Within r2SCAN+rVV10, an individual Co adatom on Pt(111) at +1.5% (tensile) in-plane biaxial strain (remark: not checked against measurements; the slab's magnetism may be an artefact) is found to have a surface migration energy by the hopping mechanism, easiest direction of 0.209 eV. In/1T-SnS2 monolayer (single adatom) was studied in r2SCAN+rVV10 in VASP (remark: this method missed its lab check on barriers; may depend on the cell and k-mesh), where its surface migration energy by the hopping mechanism, easiest direction equals 0.125 eV. Within RPBE, one adsorbed N atom on an Zn(0001) substrate (remark: the same calculation in r2SCAN+rVV10 missed its lab check on barriers) is found to have a surface migration energy by the hopping mechanism, easiest direction of 0.570 eV. one adsorbed B atom on an Au(111) substrate was studied in r2SCAN+rVV10 (remark: this method missed its lab check on barriers), where its surface migration energy by the hopping mechanism, easiest direction equals 0.167 eV. a single Al atom adsorbed on monolayer WS2 was studied in HSE06//r2SCAN+rVV10 (remark: the same calculation in r2SCAN+rVV10 missed its lab check on barriers; the program warned about an electronic state), where its surface migration energy by the hopping mechanism, easiest direction equals 0.126 eV. a vanadium adatom on hafnium (0001) was studied in DFT (PBEsol) (remark: the same calculation in r2SCAN+rVV10 missed its lab check on barriers), where its surface migration energy by the hopping mechanism, easiest direction equals 0.015 eV. Within r2SCAN+rVV10, a single Ag adatom on W(110) under 3% of biaxial tension (remark: not checked against measurements) is found to have a surface migration energy by the hopping mechanism, easiest direction of 0.226 eV. one adsorbed B atom on an Al(111) substrate was studied in DFT (PBEsol) (remark: the same calculation in r2SCAN+rVV10 missed its lab check on barriers; the adatom is metastable, as it's lower once it enters or rearranges the surface; it may sink or react before it hops), where its surface migration energy by the hopping mechanism, easiest direction equals 0.413 eV. a single Co adatom on Cu(100) with 0.25 ML Zn substituted into the top layer was studied in r2SCAN+rVV10 (remark: not checked against measurements; the added element's arrangement is assumed), where its surface migration energy by the hopping mechanism, easiest direction equals 0.662 eV and its E_exch, barrier for swapping with a top-layer atom equals 0.789 eV. one adsorbed Re atom on an Mo(110) substrate was studied in r2SCAN+rVV10 (remark: this method missed its lab check on barriers), where its surface migration energy by the hopping mechanism, easiest direction equals 0.786 eV. a single Au adatom on monolayer MoTe2 was studied in rev-vdW-DF2 (remark: the same calculation in r2SCAN+rVV10 missed its lab check on barriers), where its surface migration energy by the hopping mechanism, easiest direction equals 0.145 eV. a single Sb adatom on bare ZrN(100) was studied in RPBE (remark: the same calculation in r2SCAN+rVV10 missed its lab check on barriers; the program warned about an electronic state), where its surface migration energy by the hopping mechanism, easiest direction equals 0.715 eV. Within DFT (PBEsol), a single Zr adatom on Ag(100) (remark: the same calculation in r2SCAN+rVV10 missed its lab check on barriers) is found to have a surface migration energy by the hopping mechanism, easiest direction of 0.716 eV and an E_exch, barrier for swapping with a top-layer atom of 0.405 eV. Within rev-vdW-DF2, a single Mg adatom on bare anatase TiO2(101) (remark: the same calculation in r2SCAN+rVV10 missed its lab check on barriers; the adatom is metastable, as it's lower once it enters or rearranges the surface; it may sink or react before it hops; it lies within the top layers, so is no ordinary adatom) is found to have a surface migration energy by the hopping mechanism, easiest direction of 1.617 eV and an activation energy for surface diffusion by hopping, second-lowest-barrier direction of 2.369 eV. an individual molybdenum adatom on a two-monolayer pseudomorphic titanium film on Ta(110) was studied in r2SCAN+rVV10 (remark: not checked against measurements; the added element's arrangement is assumed), where its surface migration energy by the hopping mechanism, easiest direction equals 0.149 eV. an adsorbed Cr monomer on the clean (0001) surface of beta-Si3N4 was studied in rev-vdW-DF2 (remark: the same calculation in r2SCAN+rVV10 missed its lab check on barriers; a lower route may have been missed; the adatom is metastable, as it's lower once it enters or rearranges the surface; it may sink or react before it hops; it lies within the top layers, so is no ordinary adatom; functionals disagree on its spin; the surface is metastable, as it has a lower form), where its surface migration energy by the hopping mechanism, easiest direction equals 1.443 eV. Within DFT (PBEsol), a single Sn adatom on Pd(100) (remark: the same calculation in r2SCAN+rVV10 missed its lab check on barriers) is found to have a surface migration energy by the hopping mechanism, easiest direction of 0.916 eV and an E_exch, barrier for swapping with a top-layer atom of 0.899 eV. Within r2SCAN+rVV10, a single Pb adatom on Si(111), with one F on each top Si atom (remark: this method missed its lab check on barriers; the adatom is metastable, as it's lower once it enters or rearranges the surface; it may sink or react before it hops; an idealized termination) is found to have a surface migration energy by the hopping mechanism, easiest direction of 0.105 eV. one Mn adatom on graphene stretched biaxially by 1.5% was studied in rev-vdW-DF2 (remark: the same calculation in r2SCAN+rVV10 missed its lab check on barriers), where its surface migration energy by the hopping mechanism, easiest direction equals 0.054 eV. Within RPBE, a vanadium adatom on titanium (0001) (remark: the same calculation in r2SCAN+rVV10 missed its lab check on barriers) is found to have a surface migration energy by the hopping mechanism, easiest direction of 0.034 eV. Within RPBE, one adsorbed Pb atom on an Ru(10-10) substrate (remark: the same calculation in r2SCAN+rVV10 missed its lab check on barriers; the program warned about an electronic state; the slab's magnetism may be an artefact) is found to have a surface migration energy by the hopping mechanism, easiest direction of 0.172 eV and an activation energy for surface diffusion by hopping, second-lowest-barrier direction of 0.841 eV. Au/1T-PtSe2 monolayer (single adatom) was studied in rev-vdW-DF2 (remark: the same calculation in r2SCAN+rVV10 missed its lab check on barriers), where its surface migration energy by the hopping mechanism, easiest direction equals 0.177 eV. a single aluminum atom supported on bare m-ZrO2(-111) was studied in DFT (PBEsol) (remark: the same calculation in r2SCAN+rVV10 missed its lab check on barriers), where its surface migration energy by the hopping mechanism, easiest direction equals 0.909 eV and its activation energy for surface diffusion by hopping, second-lowest-barrier direction equals 1.130 eV. a single iron adatom on a bare GaN(10-10) surface was studied in r2SCAN+rVV10 (remark: this method missed its lab check on barriers; a lower site may have been missed; the adatom is metastable, as it's lower once it enters or rearranges the surface), where its surface migration energy by the hopping mechanism, easiest direction equals 0.417 eV and its activation energy for surface diffusion by hopping, second-lowest-barrier direction equals 1.444 eV. Sn/TiN(111) (single adatom, 1 ML NH adsorbed at next-layer N sites) was studied in r2SCAN+rVV10 (remark: this method missed its lab check on barriers; an idealized termination), where its surface migration energy by the hopping mechanism, easiest direction equals 0.585 eV. Within rev-vdW-DF2, H/1T-ZrS2 monolayer (single adatom) (remark: the same calculation in r2SCAN+rVV10 missed its lab check on barriers) is found to have a surface migration energy by the hopping mechanism, easiest direction of 0.565 eV. a hydrogen adatom on vanadium (110) was studied in r2SCAN+rVV10 (remark: this method missed its lab check on barriers; the slab's magnetism may be an artefact), where its surface migration energy by the hopping mechanism, easiest direction equals 0.248 eV.